{"compound": "La6GeTe5", "space_group": "C2/m", "method": "r2SCAN+rVV10", "closest La–Ge contact distance [Å]": 3.04, "closest La–Te contact distance [Å]": 3.22}
{"compound": "Ca2Cu5Au5", "space_group": "Pmmm", "method": "r²SCAN", "d_NN(Cu–Cu) [Å]": 2.58, "closest Cu–Au contact distance [Å]": 2.63, "closest Ca–Au contact distance [Å]": 2.96}
{"compound": "La5In4Ga", "space_group": "P4/mmm", "method": "r²SCAN", "closest La–Ga contact distance [Å]": 3.29, "closest La–In contact distance [Å]": 3.41}
{"compound": "C17H19NO2", "space_group": "Cc", "method": "r2SCAN+rVV10", "closest H–O contact distance [Å]": 1.00, "closest C–H contact distance [Å]": 1.08, "closest C–O contact distance [Å]": 1.36, "d_NN(C–C) [Å]": 1.39, "closest C–N contact distance [Å]": 1.47}
{"compound": "Ba2PdCuAl4", "space_group": "Amm2", "method": "r²SCAN", "closest Cu–Al contact distance [Å]": 2.49, "closest Pd–Al contact distance [Å]": 2.56, "closest Ba–Pd contact distance [Å]": 3.31, "closest Ba–Cu contact distance [Å]": 3.35}
{"compound": "Ra3CaU2O9", "space_group": "P-3m1", "method": "r2SCAN+U", "closest U–O contact distance [Å]": 2.09, "closest Ca–O contact distance [Å]": 2.32, "closest Ra–O contact distance [Å]": 3.05}
{"compound": "RbBiMnTe3", "space_group": "P21/m", "method": "r2SCAN+rVV10", "closest Mn–Te contact distance [Å]": 2.72, "closest Bi–Te contact distance [Å]": 2.98, "closest Rb–Te contact distance [Å]": 3.67}
{"compound": "MgNi5Ga4", "space_group": "P4/mmm", "method": "r²SCAN", "closest Ni–Ga contact distance [Å]": 2.43, "closest Mg–Ni contact distance [Å]": 2.69}